DFT results

Mo (Im-3m), free-standing 0.63 nm thick (100) film, 4 atomic layers, with 10.1 F atoms/nm² adsorbed in an ordered layer on the top face by r2SCAN meta-GGA -> adsorption height of F relative to the highest film atom 1.43 Å, minimum distance between adsorbed F and its nearest Mo neighbor 2.13 Å
β-Si3N4(0001) with 6.0 OH and 6.0 NH per nm², reaction aniline → NHPh* + H* (by N-H scission, opening one of the surface's Si-N bonds), 1.50 nm² cell by HSE06-D3(BJ)//r2SCAN+rVV10 (remark: not checked against measurements; the slab has a lower form) -> energy change of reaction from isolated reactants to adsorbed products 0.97 eV
a-InGaO (In:Ga = 1:1), O atom (bonded to 2 In and 1 Ga at 1.86 to 2.07 Å), defect-free, quenched sample 2 by HSE06 on r2SCAN geometries (remark: such values missed their lab check; a learned potential made the glass) -> C_Q (e²qQ/h) of ¹⁷O 5.69 MHz
amorphous In-Ga-Zn-O (In:Ga:Zn = 3:1:2), O atom (bonded to 1 In and 2 Ga; 2.84 Å from the defect) at interstitial H (charge +1; as a hydroxyl; nearest metals Zn at 2.2 Å, Ga at 2.5 Å, In at 2.6 Å, In at 2.9 Å and In at 2.9 Å) by r2SCAN meta-GGA (remark: such values missed their lab check; a learned potential made the glass) -> C_Q (e²qQ/h) of ¹⁷O 5.30 MHz, quadrupolar asymmetry 0.34
gas-phase reaction WCl3 → WCl2 + Cl by ωB97M-V//PBE0-D3(BJ) (remark: a ground state's spin is unsure) -> reaction enthalpy ΔrH at T = 298 K 429.6 kJ mol⁻¹
alpha-quartz GeO2 (P3121), vacancy of O next to interstitial H, charge 0, spin 1/2, about C1 symmetry, nucleus: Ge with 3 O at 1.78 to 2.17 Å, 2.78 Å from the atom with the most spin by DD-PBE0 on HSE06 geometries (remark: this charge is never the stable one; the isotropic part lacks core polarization) -> ⁷³Ge Fermi contact hyperfine interaction -641 MHz, b(⁷³Ge) (hyperfine tensor with A∥ = a + 2b) -2.89 MHz
the reaction N2H4* → NH2NH* + H* on Rh(111) precovered with 4.0 NH per nm², 1.01 nm² cell by rev-vdW-DF2 (remark: not checked against measurements) -> reaction energy E_rxn, non-interacting separate adsorbates -0.20 eV
isolated Zn⁰–Cd⁰ atom pair, lowest electronic state found, positive if the Cd end is positive by scalar-relativistic r2SCAN -> permanent dipole moment (PDM) at R = 1.4 Å 0.03 D, permanent dipole moment (PDM) at R = 1.5 Å -0.18 D, permanent dipole moment (PDM) at R = 1.6 Å -0.16 D, permanent dipole moment (PDM) at R = 1.8 Å -0.12 D, permanent dipole moment (PDM) at R = 2 Å -0.08 D, permanent dipole moment (PDM) at R = 2.2 Å -0.06 D
wurtzite ZnO with Mg on 50% of the cation sites, (0001) film at +3% biaxial strain, one quasi-random Zn24Mg24O48 cell by r2SCAN meta-GGA (remark: the same calculation in r2SCAN+rVV10 missed its lab check) -> high-frequency dielectric constant perpendicular to the c axis 3.42, extraordinary component of the high-frequency dielectric tensor, E ∥ c 3.48
BCl3 adsorbed on aminated monoclinic HfO2(001), with 3.8 bridging NH2 and 3.8 bridging OH per nm², coverage 0.95 per nm², intact by r2SCAN+rVV10 (remark: the surface is metastable, as it has a lower form) -> sum of the net atomic Bader charges over the adsorbate 0.03 e, ΔE_vac on adsorption 1.15 eV
Zn in place of one Ru atom 0.8 Å below the stepped Ru(10-15) surface by RPBE on rescaled rev-vdW-DF2 geometries (remark: the same calculation in rev-vdW-DF2 missed its lab check on pure metals) -> E_sub (Zn replacing Ru, solid Zn and Ru as references) -0.59 eV, seg. energy (ref. like site at depth 3.9 Å, negative favors this site) -0.98 eV
methylated a-SiO2 (SiOCH model) with 2.8 Si-CH3 and 1.4 OH per nm², bis(cyclopentadienyl)ruthenium adsorbed on a full inhibitor layer of (dimethylamino)trimethylsilane (bound by SiMe3(NMe2) + H* → SiC3H9* + C2H7N; 0.7 per nm²), 1.45 nm² cell by rev-vdW-DF2//r2SCAN+rVV10 (remark: not checked against measurements; one patch of a glass that a learned potential made; the slab may have a lower form) -> non-dissociative adsorption energy (negative if bound) -0.56 eV
gallium(III) nitride, niobium dopant on a gallium site (Nb_Ga), charge +2, no free-carrier scattering, averaged over directions by HSE06 (partly with r2SCAN force constants) + T-matrix and Boltzmann transport (remark: the same calculation in r2SCAN missed its lab check on dopants that give free carriers; the defect's scattering is probably a little low; from a small supercell, whose images affect the defect strongly) -> threshold defect concentration (10% decrease in lattice thermal conductivity κ_lat, 300 K) 1.5e+19 per cm³, threshold defect concentration (50% decrease in lattice thermal conductivity κ_lat, 300 K) 2.3e+20 per cm³
L10 silver antimony telluride, r2SCAN structure by r2SCAN with spin–orbit coupling (remark: without dispersion, so weakly bound layers or chains may lie too far apart; the lattice has imaginary phonons at 295 K in one or more functionals) -> ρλ along the a axis at constant λ 18.8 ×10⁻¹⁶ Ω m², product of bulk resistivity and electron mean free path for current along c, with constant mean free path 25.0 ×10⁻¹⁶ Ω m², product of bulk resistivity and electron mean free path ρ0λ (constant λ, conductivity averaged over directions) 20.5 ×10⁻¹⁶ Ω m²
N-substituted TiO2 (rutile phase, 2 N replacing O, 1 O vacancy, 16 f.u. cell), lowest arrangement found, stress-free, space group Cm by r2SCAN+rVV10 (remark: not checked against measurements) -> O character of the VBM 0.70, N character of the VBM 0.21, Ti character of the VBM 0.09, Ti-projected weight of the conduction band edge 0.95, O-projected weight of the conduction band edge 0.05
[Sb(NO3)(OH)2(H2O)] in aqueous solution, seesaw, singlet, ligand bound by 1 O; ligand, in any protonation state: nitrate by B3LYP-D4/C-PCM with 12 explicit outer waters -> avg. d(Sb–O_ligand) 2.518 Å, Sb–O(H) bond length (avg.) 2.019 Å, mean bond length ⟨Sb–Ow⟩ 2.209 Å, count of donated hydrogen bonds to outer-sphere water 3, number of H-bonds accepted by the solute from the outer waters 4
Si0.75Ge0.25(001)-2×1 with co-adsorbed H on surrounding sites, reaction Cl* + H* → HCl(g) (recombinative desorption) at neighbouring atoms of two dimers in one row (Si-Cl and Si-H), 2.41 nm² cell by RPBE//r2SCAN+rVV10 (remark: not checked against measurements; one random arrangement of the alloy) -> reaction energy with products at infinite separation 2.77 eV, energy change of reaction up to the adsorbed products 2.87 eV, product desorption energy -0.10 eV
one Zn atom on free-standing pristine monolayer GaS, where it lands by r2SCAN+rVV10 (remark: this method missed its lab check) -> absolute out-of-plane displacement from the sheet mid-plane 5.37 Å
interstitial Mg in organosilicate glass (SiCOH) with CH2 making up a quarter of the inter-silicon bridges, charge +2, Fermi level at mid-gap, mean over cells' lowest sites by r2SCAN meta-GGA (remark: not checked against measurements; the glass is a bond-switching model) -> E_sol (ref. bulk Mg) 1.20 eV, formation energy with μ_Mg set to the energy of an isolated Mg atom -0.51 eV
oxidation of the Ge–Ge bond in the germanium cluster model Ge(GeH3)F2–GeH3 by peracetic acid in aqueous solution, 3 further explicit waters, etchant at 1 mol/L, multistep oxidation by ωB97M-V/C-PCM//B3LYP-D4 (remark: this method missed its lab check; the change with temperature is unreliable; ωB97M-V's barriers for Ge and SiGe are far above those from measured etch rates) -> log10 of the reaction rate per bond in 1/s from the Eyring equation at 80 °C with 1 M etchant -6.8
pseudomorphic Au on Ag(111), 2 monolayers by r2SCAN+rVV10 -> WF 5.30 eV, shortest distance between the first layer and substrate Ag atoms 2.88 Å, atoms-in-molecules (AIM) charge per atom of the first layer -0.07 e, unsigned Hirshfeld spin moment per atom in the outermost layer 0.00 μ_B, d-band center (εd) of the topmost layer relative to EF -3.57 eV
gaseous SiF3(NCO)⁺, doublet, cation of: trifluoro(isocyanato)silane by ωB97X-D3(BJ) -> Si Hirshfeld charge 0.81 e, Hirshfeld partial charge on each fluorine atom -0.12 e, Hirshfeld charge on the isocyanato ligand 0.53 e, Hirshfeld spin population ρ_spin(Si) 0.03, Hirshfeld spin population ρ_spin of each F 0.00, Hirshfeld spin population on the isocyanato ligand 0.95
hydroxylated (-111) surface of monoclinic ZrO2, with 4.5 bridging OH groups per nm², reaction O-H* + MoO2Br2 → O-MoO2Br* + HBr, 1.33 nm² cell, gas at 10 Pa by transition-state theory on rev-vdW-DF2//r2SCAN+rVV10 (remark: this method missed its lab check on sticking probabilities; includes a rearrangement of the surface; the adsorbed molecule has a nearly broken bond; with estimated vibrations) -> Arrhenius activation energy for reaction from the adsorbed state (250 °C) 0.40 eV, log10(k/s⁻¹) from the adsorbed state at 250 °C 7.9
gas-phase reaction Hf(N(CH3)2)3Cp → HfH(N(CH3)2)2Cp + CH3NCH2 by transition-state theory on PBE0-D3(BJ) with Lindemann falloff (remark: the same calculation in ωB97M-V missed its lab check on main-group rates) -> log10(k/s⁻¹) at 300 °C and 100 Pa N2 -5.9
L12 Al3Zr(111) under a thin melt-quenched Al2O3 layer, layer of 52 atoms per nm², mean of 2 samples, 116 Å² surface cell by r2SCAN + Boltzmann transport (remark: this method missed its lab check on pure metals; a learned potential made the layer; a wider cell would probably scatter more) -> surface diffuseness 1 − p (0 = fully specular) 0.619, excess resistivity × film thickness per surface, thick-film limit 10.86 μΩ cm nm
ScRu6P4 (P-6m2), r2SCAN structure by r2SCAN + Boltzmann transport with a constant relaxation time (remark: this method missed its lab check on Hall coefficients for a constant mean free path; a component's sign depends on the scattering that is assumed; so anisotropic that a polycrystal's value can lie far from the mean) -> ordinary low-field Hall coefficient RH for B ∥ a at 295 K (negative for electrons) -1.09 ×10⁻¹⁰ m³/C, ordinary weak-field Hall coefficient at 295 K with the field along the c axis (negative for electron-like carriers) 4.22 ×10⁻¹⁰ m³/C, orientation-averaged normal Hall coefficient at 295 K (low field, negative for n-type conduction) 0.676 ×10⁻¹⁰ m³/C
MgCu2-type Al2Lu, (111) top surface, current in that plane and perpendicular to [10-1], single crystal with fully diffuse surfaces by r2SCAN + a Boltzmann size-effect model (remark: not checked against measurements; its bulk resistivity comes from a calculation that missed its lab check) -> square-wire resistivity at 295 K and 5 nm linewidth 50.2 uOhm cm, square-wire resistivity at 295 K and 10 nm linewidth 35.1 uOhm cm, square-wire resistivity at 295 K and 20 nm linewidth 27.5 uOhm cm
interstitial oxygen in low-density amorphous InGaZnO4 (5.53 g/cm³), at a site where it rests at charge 0 as a peroxide ion, with O bonded to Zn at 1.98 Å, In at 2.17 Å, and O bonded to Ga at 1.99 Å, Zn at 2.05 Å, In at 2.57 Å by HSE06 (relaxed in HSE06) (remark: a learned potential made the glass; not checked against measurements, and a related check on crystals missed; one site in one model) -> effective U parameter (correlation energy) -0.69 eV
gaseous AlF(NH2)2, name: diamidofluoroaluminium by ωB97M-V//ωB97X-D3(BJ) -> E(cation//cation) − E(cation//neutral) -0.24 eV
1H-MoSe2 monolayer, free-standing, with one top-side Se point vacancy and one Ru atom by r2SCAN+rVV10 (remark: this method missed its lab check) -> maximum binding energy over all sites, relative to the free atom (positive = bound) 4.93 eV, energy of the transition state for crossing the sheet, with the free atom as zero -1.86 eV, lowest-energy-site energy with respect to bulk ruthenium 1.74 eV, energy of the penetration transition state referenced to bulk Ru 4.81 eV, relative energy of the deepest site (zero: adatom on pristine sheet) -2.46 eV, relative energy of the pass-through transition state (zero: adatom on pristine sheet) 0.61 eV
the reaction SiI2CH3* → SiICH3* + I* on Si-terminated TiSi(210) (axes b < c < a) by rev-vdW-DF2 (remark: not checked against measurements) -> reaction energy E_rxn, non-interacting separate adsorbates 0.03 eV
CH3OH* dissociation into CH3* and OH* on the Al/Ir-terminated IrAl(110) surface by rev-vdW-DF2 (remark: this method missed its lab check) -> transition-state energy relative to the adsorbed reactant 1.58 eV, apparent activation energy relative to the gas-phase reactant 0.80 eV